1. perovskite CaTiO3 with 2 Ti replaced by Sn in a supercell of 8 formula units, one quasi-random cell, stress-free, space group P21: DFT-PBEsol (remark: not checked against measurements) theoretical band gap 2.5 eV
2. Be-substituted rocksalt MgO (12 Be_Mg per 16-f.u. cell), lowest arrangement found, stress-free, space group I4132: DD-PBE0 on r²SCAN+rVV10 geometries (remark: not checked against measurements; the rock-salt cell is probably only metastable; the structure is a saddle, not a minimum) theoretical band gap 9.7 eV
3. zinc blende GaN doped with 4.17% Nd on the cation sites, stress-free, one quasi-random Ga46Nd2N48 cell: HSE06 on r²SCAN+rVV10 geometries (remark: this method missed its lab check; 4f levels left out) theoretical band gap (counting any defect levels) 3.0 eV
4. anatase TiO2 with 2 Al for Ti and 1 O vacancy in 12 formula units, one quasi-random cell, stress-free, space group P1: HSE06 on r²SCAN+rVV10 geometries (remark: not checked against measurements) theoretical band gap 4.3 eV
5. polar orthorhombic (Pca21) ZrO2 with Y on 6.25% of the cation sites and compensating vacancies on 1.56% of the O sites, (111) film at 0% biaxial strain, one quasi-random Zr30Y2O63 cell, lowest unconstrained path found for polarization reversal in 32 formula units: HSE06 on r²SCAN+rVV10 geometries theoretical band gap (at the transition state) 5.2 eV
6. Al,Nb co-doped antipolar orthorhombic Pbca HfO2 with 6.25% Al and 6.25% Nb on the cation sites, stress-free, one quasi-random Hf28Al2Nb2O64 cell: HSE06 on r²SCAN+rVV10 geometries (remark: not checked against measurements) theoretical band gap (counting any defect levels) 4.6 eV
7. polar o-phase of Hf0.5Zr0.5O2 (space group Pca2_1) doped with Mo at 12.5% of cation sites and charge-balanced by vacancies on 6.25% of cation sites, stress-free, one quasi-random Zr14Hf12Mo4O64 cell, uniform polarization reversal through the tetragonal structure: HSE06 on r²SCAN+rVV10 geometries (remark: the tetragonal structure is distorted) theoretical band gap (at the transition state) 3.0 eV
8. C-doped antipolar orthorhombic Pbca ZrO2 with 3.12% of the cation sites occupied by C, stress-free, one quasi-random Zr31CO64 cell: HSE06 on r²SCAN+rVV10 geometries (remark: not checked against measurements) theoretical band gap (counting any defect levels) 5.1 eV
9. brookite TiO2 with 1 Ge for Ti in 8 formula units, stress-free, space group P1: HSE06 on r²SCAN+rVV10 geometries (remark: not checked against measurements; the brookite cell's phonons weren't tested) theoretical band gap 4.0 eV
10. Pca2₁ HfO2 with Ga on 12.5% and Nb on 12.5% of the cation sites, stress-free, one quasi-random Hf24Ga4Nb4O64 cell: HSE06 on r²SCAN+rVV10 geometries (remark: not checked against measurements) theoretical band gap (counting any defect levels) 4.5 eV
11. polar orthorhombic ZrO2 doped with 6.25% Al (cation-site basis) with both compensating (1.56%) and uncompensated (1.56%) vacancies on the O sites, stress-free, one quasi-random Zr30Al2O62 cell: hybrid DFT (HSE06) (remark: not checked against measurements) theoretical band gap (counting any defect levels) 2.2 eV
12. zinc-blende AlN co-doped with 8.33% Zn on the cation sublattice and 8.33% O on the anion sublattice, stress-free, one quasi-random Al44Zn4N44O4 cell: HSE06 on r²SCAN+rVV10 geometries (remark: this method missed its lab check) theoretical band gap (counting any defect levels) 4.4 eV
13. wurtzite AlN alloyed with Gd at 16.7% of the cation sites, stress-free, one quasi-random Al40Gd8N48 cell, uniform polarization reversal through the layered hexagonal structure: HSE06 on r²SCAN+rVV10 geometries (remark: 4f levels left out) theoretical band gap (at the transition state) 3.3 eV
14. Lu,Nb co-doped antipolar orthorhombic Pbca HfO2 with 3.12% Lu and 3.12% Nb on the cation sites, stress-free, one quasi-random Hf30LuNbO64 cell: HSE06 on r²SCAN+rVV10 geometries (remark: not checked against measurements) theoretical band gap (counting any defect levels) 4.7 eV
15. monoclinic HfO2, space group P21/c, with La on 3.12% and Nb on 3.12% of cation sites, stress-free, one quasi-random Hf30LaNbO64 cell: hybrid DFT (HSE06) (remark: not checked against measurements) theoretical band gap (counting any defect levels) 4.6 eV
16. 6.25 cat.% Si-doped tetragonal ZrO2 (P42/nmc), dopants filling adjacent cation planes in turn normal to the polar-phase b axis, stress-free, Zr30Si2O64 cell: HSE06 on r²SCAN+rVV10 geometries (remark: not checked against measurements) theoretical band gap (counting any defect levels) 5.8 eV